| Crystal | Space group | System | Method | Remark | Result |
|---|---|---|---|---|---|
| B2 Lu1 O6 Sc1 | R-3, No. 148 | - | DFT-LDA | doubtful: it includes the strain energy of another functional's geometry | enthalpy of formation -3.36 eV/atom |
| Ta2Ti4CN2 | C2 | - | r2SCAN+SOC | - | density of states N(E) averaged over approximately E<sub>F</sub> ± 0.2 eV 0.638 states/eV per atom |
| Cd3ZnSe4 | P3m1 | - | HSE06 hybrid DFT | - | computed band gap E<sub>g</sub> 1.63 eV |
| Au1 In1 Sn1 | F-43m, No. 216 | constrained to the InNiSn lattice | HSE06 hybrid DFT | - | density of states N(E) averaged over approximately E<sub>F</sub> ± 0.2 eV 0.201 states/eV per atom; average Fermi velocity 13.22 10⁵ m/s |
| AgHg2AlSe3S | Cm | - | GW (G0W0 from r2SCAN) | - | computed E<sub>g</sub> (direct) 1.033 eV |
| Mg1 Se2 Zn1 | Pna2<sub>1</sub>, No. 33 | - | DFT (PBEsol) | - | enthalpy of formation -0.93 eV/atom |
| As2 Eu1 Mg2 | P-3m1, No. 164 | - | HSE06 hybrid DFT | - | enthalpy of formation -1.11 eV/atom |
| As1 H1 Sr1 | P2<sub>1</sub>/m, No. 11 | - | AFQMC | - | cohesion energy 3.151 eV/atom |